Computed values

When AgRhPdZn [F-43m] is calculated with LDA, the lowest optical phonon at the zone centre (negative if imaginary) is 152.4 cm⁻¹.